First-principles data

compound	symmetry	case	functional	cell volume per atom [Å³/atom]
RbLiCdS<sub>2</sub>	I-4m2, #119	-	r2SCAN	24.4
In<sub>3</sub>BN<sub>2</sub>P<sub>2</sub>	P-4m2, #115	-	LDA	16.0
NbVAu<sub>2</sub>	P4/mmm, #123	biaxial ε<sub>∥</sub> = +1.5%, (110) plane	PBEsol	16.2
Ti<sub>4</sub>CdAg	P4/mmm, #123	-	r2SCAN	17.6
Sn<sub>4</sub>MgSe<sub>2</sub>Te<sub>3</sub>	R3m, #160	-	r2SCAN	29.6
TiTaMo<sub>2</sub>Ge<sub>2</sub>	P4mm, #99	-	r2SCAN	16.1
MgRh<sub>6</sub>Si<sub>4</sub>	P-6m2, #187	-	PBEsol	13.9
NbMo<sub>2</sub>	Cmcm, #63	under an applied pressure of 2 GPa	HSE06	16.0
Ga2AlBSb4	P3m1	-1% biaxial strain in the (0001) plane	rev-vdW-DF2	26.8
SnGe3Se4	Cm	-	r²SCAN+rVV10	28.9
ordered Ti<sub>0.5</sub>Zr<sub>0.5</sub>GeAs	P4mm, #99	-	HSE06	17.5
LuMgNO	P4/mmm, #123	-	r2SCAN	11.9